Simulation summary

transition-state theory on CCSD(T)//PBE0-D3(BJ) predicts that the gas-phase reaction AlH2(NHMe) → AlH + MeNH2 (remark: not checked against measurements) has a log10[k∞(200 °C)/s⁻¹] of -17.5, a log10[k∞(300 °C)/s⁻¹] of -12.1 and a log10[k∞(400 °C)/s⁻¹] of -8.2.
transition-state theory on ωB97M-V predicts that the gas-phase reaction Hf(OEt)4 → HfH(OEt)3 + MeCHO (remark: not checked against measurements; the saddle lies below the separated products) has a log10[k∞(200 °C)/s⁻¹] of -10.1, a log10[k∞(300 °C)/s⁻¹] of -6.1 and a log10[k∞(400 °C)/s⁻¹] of -3.3.
transition-state theory on r2SCAN-D4//ωB97M-V gives the gas-phase reaction CdH2 → Cd + H2 (remark: not checked against measurements) a log10[k∞(200 °C)/s⁻¹] of -16.7, a log10[k∞(300 °C)/s⁻¹] of -11.2 and a log10[k∞(400 °C)/s⁻¹] of -7.3.
transition-state theory on ωB97M-V//PBE0-D3(BJ) predicts that the gas-phase reaction TeH(NHMe) → Te + MeNH2 (remark: not checked against measurements; the products need a change of spin) has a log10[k∞(200 °C)/s⁻¹] of -3.8, a log10[k∞(300 °C)/s⁻¹] of -0.8 and a log10[k∞(400 °C)/s⁻¹] of 1.3.
transition-state theory on PBE0-D3(BJ) gives the gas-phase reaction Hf(NiPr2)4 → Hf(NHiPr)(NiPr2)3 + propene (remark: not checked against measurements) a log10[k∞(200 °C)/s⁻¹] of -17.0, a log10[k∞(300 °C)/s⁻¹] of -11.8 and a log10[k∞(400 °C)/s⁻¹] of -8.1.
transition-state theory on ωB97M-V//PBE0-D3(BJ) predicts that the gas-phase reaction TaCl4(NEt2) → TaHCl4 + EtN=CHMe (remark: not checked against measurements; the saddle lies below the separated products) has a log10[k∞(200 °C)/s⁻¹] of -6.2, a log10[k∞(300 °C)/s⁻¹] of -2.8 and a log10[k∞(400 °C)/s⁻¹] of -0.3.
transition-state theory on ωB97M(2)//PBE0-D3(BJ) predicts that the gas-phase reaction Y(NEt2)3 → YH(NEt2)2 + EtN=CHMe (remark: not checked against measurements; the saddle lies below the separated products) has a log10[k∞(200 °C)/s⁻¹] of 0.7, a log10[k∞(300 °C)/s⁻¹] of 4.4 and a log10[k∞(400 °C)/s⁻¹] of 6.2.
transition-state theory on ωB97M-V gives the gas-phase reaction Zr(iPr)4 → ZrH(iPr)3 + propene (remark: not checked against measurements; the saddle lies below the separated products) a log10[k∞(200 °C)/s⁻¹] of 0.4, a log10[k∞(300 °C)/s⁻¹] of 2.5 and a log10[k∞(400 °C)/s⁻¹] of 4.0.
transition-state theory on CCSD(T)//PBE0-D3(BJ) predicts that the gas-phase reaction Si(OMe)3(OtBu) → Si(OH)(OMe)3 + Me2C=CH2 (remark: not checked against measurements) has a log10[k∞(200 °C)/s⁻¹] of -12.5, a log10[k∞(300 °C)/s⁻¹] of -7.9 and a log10[k∞(400 °C)/s⁻¹] of -4.6.
transition-state theory on r2SCAN-D4//PBE0-D3(BJ) predicts that the gas-phase reaction P(OiPr)3 → P(OH)(OiPr)2 + propene (remark: not checked against measurements) has a log10[k∞(200 °C)/s⁻¹] of -9.9, a log10[k∞(300 °C)/s⁻¹] of -5.8 and a log10[k∞(400 °C)/s⁻¹] of -2.8.
transition-state theory on CCSD(T)//PBE0-D3(BJ) predicts that the gas-phase reaction AsH2(OiPr) → AsH + iPrOH (remark: not checked against measurements; the products need a change of spin) has a log10[k∞(200 °C)/s⁻¹] of -9.4, a log10[k∞(300 °C)/s⁻¹] of -5.4 and a log10[k∞(400 °C)/s⁻¹] of -2.6.
transition-state theory on PBE0-D3(BJ) gives the gas-phase reaction TiCl3(OMe) → TiHCl3 + HCHO (remark: not checked against measurements; the saddle lies below the separated products) a log10[k∞(200 °C)/s⁻¹] of -16.7, a log10[k∞(300 °C)/s⁻¹] of -11.3 and a log10[k∞(400 °C)/s⁻¹] of -7.6.